[DFT (PBE)] BaO (P4/nmm), using the PbO cell parameters: average electron effective mass = 0.47 m_e; vs expt.: unstrained BaO (phase not stated): electron mass 0.59 m_e (600 K, Hall mobility)
[GLLB-SC] InGa2Al3P6 (Pm), +0.5% biaxial strain in the (010) plane (remark: doubtful): average electron effective mass = 0.41 m_e